Sc3Zn4Al2 in C2/m, (001) surface, 7.3 Å film by N12 -> work function 3.59 eV
trigonal RbAg₂FeV₂O₈ in #147, neutral native Fe interstitial, supercell size: 42 atoms, reference: pure elements by r2SCAN+rVV10 (remark: not the ground state; doubtful: it includes the strain energy of another functional's geometry) -> formation energy 1.42 eV
Ta₄PtNi, (101)-oriented film, ca. 8 Å thick, outermost nickel exchanged for cobalt by DFT-PBEsol -> mean distance to the nearest neighbour 2.526 Å, height between the outermost atoms 6.305 Å, distance from a replaced site to the nearest atom of the rest of the film 2.430 Å
Be2SeTe in I-42d, P substituting for Te, 1 in 16 by DFT-PBEsol -> substitution energy 1.10 eV
orthorhombic Y₇Ni₂Te₂ in #44 by DFT-PBEsol -> volume 25.4 Å³ per atom
monoclinic Ca₃Zn₂As₄ in #12, (010) facet, 6.2 Å slab by DFT-HSE06 (remark: doubtful: the gap is so narrow that the bands may be crossed or inverted) -> computed band gap 0.07 eV
BaHf2O5 in C2/m, Ca substituting for Ba (12-fold site), 1 in 6 by DFT-HSE06 (remark: doubtful: the result may have an error that comes from the set-up or the analysis) -> mean distance from the doped site to its 12 nearest neighbours 2.858 Å
cubic MgIr₂In in #225, (110) facet, 4.5 Å slab by DFT-HSE06 -> work function 3.65 eV
alpha-BaZrP₂O₈ in #12, S incorporated on the O sublattice (site 2 of 3), substitution level 1/32 by DFT-r2SCAN -> substitution energy 2.78 eV
Zr5RhZn4 in P4/mmm by HISS -> computed band gap 0.00 eV
trigonal W₂S₂SeTe in #156, neutral S vacancy (site 3 of 4), 36 atoms per supercell by DFT (LDA) -> computed gap between filled and empty levels 0.029 eV
SrZn3 in C2/m, (100) surface, 6.1 Å film by DFT-PBEsol -> density of states within about 0.4 eV of the Fermi level 0.612 states/eV per atom